r2SCAN ΔSCF on r2SCAN+rVV10 geometries predicts that an N atom (in H5N2Si; bonded to H, N and Si; accepting an H bond from N) of the adsorbed product of the step N-SiH2Cl* + N2H4 → N-SiH2(NHNH2)* + HCl (earlier: SiH2Cl2 binds at N-H and loses Cl as HCl) on β-Si3N4(0001) surface with 6.0 NH2 and 6.0 NH groups per nm² (surface coverage 0.67 nm⁻²) (remark: its lab check passed, but had no case like this; the product may have lower forms) has a core-level N 1s binding energy (from the vacuum level of the adsorbate-free surface, calibrated to one measured line) of 403.51 eV, a core-level N 1s binding-energy shift (relative to the substrate's own line) of 3.09 eV, an initial-state part of the N 1s shift (relative to the substrate's own line) of 1.98 eV and a final-state (screening) part of the N 1s shift (relative to the substrate's own line) of 1.11 eV.
PBEsol ΔSCF on r2SCAN+rVV10 geometries predicts that an N atom (bonded to 2 C and Si, and to Hf of the surface) of intact adsorbed SiH2(NMe2)2 on hydroxylated m-HfO2(-111) slab with 2.3 singly coordinated and 2.3 bridge-bonded OH groups per nm² of surface (surface coverage 0.76 nm⁻²) (remark: its lab check passed, but had no case like this; a bond of the surface opens) has a core-level N 1s binding energy (from the vacuum level of the adsorbate-free surface, calibrated to one measured line) of 403.92 eV.